Formula & Space group & Case & Functional & Result \\
\hline
K2YBiS4 & P2/m & +1.5% uniaxial strain along [100] & PET-OMAD-S (machine-learned potential) & strain energy 1.254 meV/atom; σ_uniaxial (tensile > 0) 1.046 GPa \\
wurtzite CdS & P63mc & +0.5% biaxial strain in the (11-20) plane & Stillinger-Weber (force field) & strain energy 0.512 meV/atom; average in-plane stress (σxx + σyy)/2 (tensile > 0) 0.658 GPa \\
Al2BP2As & I-4m2 & -1.6% biaxial strain in the (001) plane & PET-OMat-S (machine-learned potential) & strain energy 4.628 meV/atom; average in-plane stress (σxx + σyy)/2 (tensile > 0) -2.592 GPa \\
NaBiHf2O6 & R3 & +3% uniaxial strain along [11-20] & r²SCAN & strain energy 7.154 meV/atom; σ_uniaxial (tensile > 0) 5.733 GPa \\